Simulation summary

When an In atom (with a share of the trapped electrons; neighbours O at 2.15, 2.29, 2.31 and 2.54 Å; nearest metal In at 2.86 Å; 3.44 Å from the defect) at interstitial H (charge -1; as a hydroxyl; nearest metals In at 2.6 Å, Zn at 2.6 Å, Ga at 3.0 Å, Ga at 3.0 Å and Ga at 3.1 Å) in low-density a-InGaZnO₄ model with ρ = 5.24 g·cm⁻³ is calculated with HSE06 on r2SCAN geometries (remark: such values missed their lab check, which had only other elements; a learned potential made the glass; metals trap two of the electrons, and in HSE06 such forms are almost never as stable as charge +1), the ¹¹⁵In quadrupolar coupling constant C_Q is -398 MHz and the EFG tensor asymmetry is 0.76.
When monoclinic P21/c ZrO₂ with 9.38% cation-site Ni doping and 4.69% of O sites vacant for charge compensation (stress-free, one quasi-random Zr29Ni3O61 cell) is calculated with DFT-PBEsol (remark: not checked against measurements), the energy relative to the polar o-phase (Pca2_1) is -33.6 meV per formula unit.